Computed values

Task: estimate the OFR2 result for a neutral Mn vacancy defect (4-fold site) in Mn₄SnO₈ in C2/m, No. 12 (26-atom cell, from the pure elements) (remark: not the ground state; doubtful: it includes the strain energy of another functional's geometry).
Answer: formation energy 4.24 eV

Task: estimate the PBEsol result for Fe₂NiGa in I4/mmm, No. 139.
Answer: density of states within about 0.4 eV of the Fermi level 0.864 states/eV per atom, spin polarisation near the Fermi level -18.84 % and largest spin moment on one atom 2.176 μB

Task: estimate the r2SCAN result for NbRu₃Si₂ in P4/mmm, No. 123.
Answer: lattice constant a 2.914 Å and lattice constant c 9.499 Å

Task: estimate the HSE06 result for Ag replacing Pt in Ir₃Pt in C2/m, No. 12 (1 in 9) (remark: doubtful: it includes the strain energy of another functional's geometry).
Answer: substitution energy 0.74 eV

Q: What does MS1 give for a neutral Ag vacancy defect (10-fold site) in SrAg₈Ga₄ in C2/m, No. 12 (26-atom cell)?
A: The density of states within about 0.4 eV of the Fermi level is 0.315 states/eV per atom.

Task: estimate the HSE06 result for K₂CuNbSe₄ in Fddd, No. 70.
Answer: calculated smallest direct gap 2.716 eV

Q: What does MS-B86bl give for Nb₂Fe₃Co in R3̄m, No. 166?
A: The density of states within about 0.4 eV of the Fermi level is 1.143 states/eV per atom, the spin polarisation near the Fermi level is -3.49 % and the largest spin moment on one atom is 1.812 μB.

Task: estimate the PBEsol result for TiV₃Ru₂Si₄ in Amm2, No. 38.
Answer: formation energy -0.56 eV/atom